Simulation summary

- AlMg in R-3m: r²SCAN average volume per atom 19 A^3/atom
- Al₂CoIr in Fm-3m: PBEsol unit-cell edge length a 5.838 Å, calculated density 10.18 g/cm³, average nearest-neighbor distance 2.528 Å, smallest interatomic separation 2.528 Å
- corundum-type Ga₂O₃, (0001) slab, 4.5 Å film: PBEsol ionization potential 6.2 eV
- AuSn2 in Pbca, (100) surface, 3.5 Å film: PBE electronic density of states near the Fermi level (within about 0.2 eV) 0.457 states/eV per atom
- Au, neutral C interstitial (Cᵢ), 27-atom cell, from the pure elements: PBE (remark: doubtful) E_f 4.1 eV
- InGaAsSb in R3m: r²SCAN electronic density of states near the Fermi level (within about 0.4 eV) 0.073 states/eV per atom
- Ga₂TeSe in Cm, 2D slab, 1 layer: PBE0@PBE (remark: doubtful) ionization potential 6.1 eV
- NaLi3Nb4O12 in R3: SevenNet-l3i5 (machine-learned potential) VRH shear modulus G 37.73 GPa, Hill Young's modulus EH 99.76 GPa, highest Gamma-point phonon wavenumber of the calculated cell 865.3 cm^-1, mixing energy relative to LiNbO₃ and NaNbO₃ in the R3c structure 11.33 meV atom⁻¹, Poisson's ratio (Voigt–Reuss–Hill average) 0.322, isotropic aggregate VP 5.739 km/s
- Ga₂CdPdSr in P4/nmm: PET-OMat-S (machine-learned potential) (remark: without LO-TO splitting) ω_max(Γ) 189 cm^-1
- SnCs₂I₆ in Fm-3m: PBE theoretical lowest direct bandgap 0.258 eV
- Au₃Pd₂, thin (100)-oriented layer, about 8 Å thick ({211} on the underlying cubic axes): PBEsol unit-cell edge length a 2.863 Å, lattice parameter b 6.945 Å, average nearest-neighbor distance 2.743 Å, thickness excluding van der Waals radii 6.976 Å
- HfZr3N4 in Pmmm, Bi substituting for Zr (site 1 of 2), 16.7% Bi: PBE electronic density of states near the Fermi level (within about 0.4 eV) 0.324 states/eV per atom